DFT results

Task: estimate the DFT-r2SCAN result for Mn-doped 4H-SiC (P6₃mc, 3.0×10²¹ cm⁻³, 6.25% of Si sites substituted) (periodic array of neutral dopants, site beside 4 C (quasi-cubic), at the undoped r2SCAN lattice, site symmetry 3m, no spin-orbit coupling) (remark: not checked against measurements; another form is close in energy, and other methods may prefer it).
Answer: computed Ē(third-lowest majority-spin in-gap impurity band) − E_VBM 1.94 eV, computed bottom of the third-lowest majority-spin impurity band in the gap (above the valence band edge) 1.74 eV, computed top of the third-lowest majority-spin impurity band in the gap (above the valence band edge) 2.17 eV, third-lowest in-gap impurity band occupancy, majority channel 0.0 %, share on Mn of the third-lowest majority-spin impurity band in the gap 44 % and share on Mn's neighbors of the third-lowest majority-spin impurity band in the gap 37 %